DFT results

When the (210) surface of KSrPO4 (Pnma) (ending in O over O) is calculated with r2SCAN, the surface formation energy is 0.64 J/m^2.
When the (001) facet of Ruddlesden–Popper Ba3Zr2O7 (terminated by O over Ba) is calculated with r2SCAN, the surface formation energy is 0.59 J/m^2.
We ran r2SCAN on the (001) facet of Pb3O(OH)2I2 (#12) (terminated by I over Pb) and found that its surface formation energy is 0.13 J/m^2.
When the (110) facet of Ca2CoSi2O7 (#113) (terminated by half a layer of Co over 2 O) is calculated with r²SCAN+U, the surface formation energy is 1.16 J/m^2.
When the (100) facet of Cu2SnO3 (#44) (terminated by Cu2SnO3 over Cu2SnO3) is calculated with r2SCAN, the surface formation energy is 0.53 J/m^2.
We ran r2SCAN on the (31-42) facet of Sr6YRh(BO3)6 (#148) (terminated by Sr (out of Sr2BO) over O, half a layer of O, half a layer of O, SrBO (out of Sr2BO) and SrB2O3) and found that its surface formation energy is 1.22 J/m^2.
When the (013) facet of BaSr2Ga4 (#71) (terminated by Sr over Ga) is calculated with r2SCAN, the surface formation energy is 0.63 J/m^2.
When the (10-10) facet of Ba2La3Si7 (#189) (terminated by Si over Ba) is calculated with r2SCAN, the surface formation energy is 0.83 J/m^2.